formula & space group & system & method & result & experimental value \\
\hline
Na2Lu4Si8PN17 & Cm & - & r²SCAN & enthalpy of formation -1.40 eV/atom & - \\
Zr4NiPd11 & Amm2, no. 38 & - & r²SCAN & enthalpy of formation -0.80 eV/atom & - \\
Hf2ZrAlN & Cmcm & (011) surface & r²SCAN & surface energy 2.09 J/m2 & - \\
beta-tantalum & P4_2/mnm, no. 136 & (310) face & r²SCAN & surface energy 2.79 J/m2 & Ta (Im-3m): mean surface energy 2.5 J/m² (solid at melting point) \\
MnPd3Te8 & C2/m, no. 12 & - & r²SCAN+rVV10 & theoretical density 7.74 g/cm^3; formation energy ΔEcp relative to the most competing phases 18 meV/atom; cohesive energy (E_coh) 3.42 eV/atom; N(EF) 0.48 per eV per atom & - \\
DyAl3C3 & Pnma, no. 62 & (011) face & r²SCAN+rVV10 & surface energy 1.91 J/m2 & - \\
samarium tantalum oxynitride (SmTaON2) & Pmn2_1, no. 31 & - & r²SCAN & shear modulus of elasticity 113 GPa; Young's modulus E 289 GPa & - \\
CaLaPd2Sb & Imm2, no. 44 & - & r²SCAN & calculated bandgap 0.00 eV & - \\